Computed values

At the optB86b-vdW level, orthorhombic ZrTiGe (No. 46) shows a formation energy of -0.63 eV/atom.
At the DFT (LDA) level, BSCl (P21/m) shows a formation energy of -0.76 eV/atom.
At the SevenNet-l3i5 (machine-learned potential) level, In5AlP4Sb2 (P3m1) shows a formation energy of -0.18 eV/atom.
According to DFT (PBEsol), monoclinic HgZnSeTe (No. 8) has a formation energy of -0.30 eV/atom.
At the hybrid DFT (HSE06) level, tetragonal Ga₆HfY (No. 123) shows a formation energy of -0.50 eV/atom.
According to hybrid DFT (HSE06), cubic Sn₅Ni₄Ge₃ (No. 215) has a formation energy of -0.14 eV/atom.
At the optB86b-vdW level, wolframite-type scandium orthoniobate (No. 13) shows a formation energy of -3.24 eV/atom.
At the DFT (PBEsol) level, monoclinic GaNaSe₂S (No. 8) (remark: doubtful: it relaxed to a cell whose proportions differ from the given one's by over 8%) shows a formation energy of -0.50 eV/atom.